crystal & symmetry & case & functional & remark & 295 K resistivity of a square nanowire, 5 nm × 5 nm cross-section [μΩ cm] & 295 K resistivity of a square nanowire, 10 nm × 10 nm cross-section [μΩ cm] & 295 K resistivity of a square nanowire, 20 nm × 20 nm cross-section [μΩ cm] \\
\hline
lutetium aluminum silicide (LuAlSi) & Cmcm & (010) top surface, current along [100], single crystal with fully diffuse surfaces & r2SCAN + a Boltzmann size-effect model & not checked against measurements; its bulk resistivity comes from a calculation that missed its lab check & 30.3 & 20.5 & 15.4 \\
Ni-Sn compound Ni$_{3}$Sn$_{4}$ & C2/m & (100) top surface, current along [010], single crystal with fully diffuse surfaces & r2SCAN + a Boltzmann size-effect model & not checked against measurements; its bulk resistivity comes from a calculation that missed its lab check & 27.7 & 18.4 & 13.6 \\